crystal, space group, system, theory, remark, result
monoclinic ZrO2, -, "N_O, on the 4e site with 3 Zr + 1 O neighbours at a mean 2.21 Å", DFT-r2SCAN, -, "nearest-neighbour distance dNN of N (neighbour: O), charge +2 1.38 Å; displacement of N from the lattice site in charge state +2 0.68 Å"
tetragonal perovskite BaTiO3, -, N_i, DFT-r2SCAN, the perfect host is probably unstable at 0 K, "nearest-neighbour distance dNN of N (neighbour: O), charge +3 1.28 Å; nearest-neighbour distance dNN of N (neighbour: O), charge +2 1.37 Å; nearest-neighbour distance dNN of N (neighbour: O), charge 0 1.31 Å; nearest-neighbour distance dNN of N (neighbour: O), charge -1 1.40 Å"
bixbyite Y2O3, -, N_i, DFT-r2SCAN, this charge state isn't settled, "nearest-neighbour distance dNN of N (neighbour: O), charge +1 1.27 Å"
α-quartz GeO2, P3121, N on O's site, DD-RSH-CAM, this charge state isn't settled, "nearest-neighbour distance dNN of N (neighbour: O), charge +5 1.04 Å; displacement of N from the lattice site in charge state +5 0.99 Å; nearest-neighbour distance dNN of N (neighbour: O), charge +4 1.12 Å; displacement of N from the lattice site in charge state +4 0.91 Å; nearest-neighbour distance dNN of N (neighbour: Ge), charge 0 1.81 Å; displacement of N from the lattice site in charge state 0 0.16 Å"
B-Ta2O5, C2/c, interstitial N, DFT-HSE06, this charge state isn't settled, "nearest-neighbour distance dNN of N (neighbour: O), charge +3 1.24 Å; nearest-neighbour distance dNN of N (neighbour: O), charge 0 1.27 Å; nearest-neighbour distance dNN of N (neighbour: O), charge -1 1.45 Å; nearest-neighbour distance dNN of N (neighbour: Ta), charge -3 2.10 Å"
HfZrO4, "P21, no. 4", "N_O, an ordered alloy, on the 2a site with 2 Zr + 1 Hf + 1 O neighbours at a mean 2.21 Å", DD-RSH-CAM, -, "nearest-neighbour distance dNN of N (neighbour: O), charge +5 1.22 Å; displacement of N from the lattice site in charge state +5 1.85 Å; nearest-neighbour distance dNN of N (neighbour: O), charge +4 1.31 Å; displacement of N from the lattice site in charge state +4 1.60 Å; nearest-neighbour distance dNN of N (neighbour: O), charge +3 1.41 Å; displacement of N from the lattice site in charge state +3 1.47 Å"
tetragonal PbTiO3, "P4mm, no. 99", "N_O, on the 2c site with 2 Ti neighbours at a mean 1.97 Å", DFT-r2SCAN, this charge state isn't settled, "nearest-neighbour distance dNN of N (neighbour: O), charge +3 1.26 Å; displacement of N from the lattice site in charge state +3 0.21 Å"
ceria (CeO2), -, N_i, DD-RSH-CAM, -, "nearest-neighbour distance dNN of N (neighbour: O), charge +3 1.24 Å; nearest-neighbour distance dNN of N (neighbour: O), charge +2 1.34 Å; nearest-neighbour distance dNN of N (neighbour: O), charge +1 1.42 Å; nearest-neighbour distance dNN of N (neighbour: O), charge -1 1.39 Å; nearest-neighbour distance dNN of N (neighbour: O), charge -3 2.53 Å"